formula, symmetry, system, theory, computed energy gap [eV], observed
wurtzite magnesium telluride, -, -, DFT (PBEsol), 2.4, "band gap 3.49 eV (β, wurtzite, direct)"
Mn2Ca2Ge2C, C2/m, -, HSE06 hybrid DFT, 0.0, -
ditungsten boride, I4/mcm, +1.5% biaxial strain parallel to (110), optB88-vdW, 0.0, "unstrained W2B (I4/mcm): band gap 0 eV (a metal, no gap)"
Mg2Cd2S3Se, Pmm2, external pressure of 3 GPa, HSE06 hybrid DFT, 3.0, -
w-BN, P63mc, +1.12% shear strain between [1-100] and [11-20], HISS, 7.2, "unstrained BN (hexagonal, P63/mmc): band gap 5.97 eV (single crystal)"
CdCo2ZrHf, C2, -, HISS+SOC, 0.0, -
potassium aluminate, C2, -, WC, 3.6, -
HgMnS2, P3m1, -, DFT-LDA, 0.0, -